First-principles data

crystal & symmetry & system & theory & remark & result \\
\hline
L12 PtNi3 & - & (111)-oriented surface, d_slab = 6.2 Å & r²SCAN & - & net magnetic moment 0.81 μB per atom \\
Pt16ZrSn15 & P-6m2 & - & PBEsol & - & density of states within about 0.4 eV of the Fermi level 0.362 states/eV per atom \\
Sr2ScO3F & P4/nmm & - & SevenNet-0 (machine-learned potential) & without LO-TO splitting & highest zone-center phonon frequency 627 cm⁻¹ \\
LiVSe2 & R3m & (11-20) surface, 10.1 Å film & r²SCAN & - & ionization potential 4.89 eV \\